Computed values

Calculations on CrFeO6Te in P4_2nm with r²SCAN yield a calculated bandgap energy of 1.0 eV.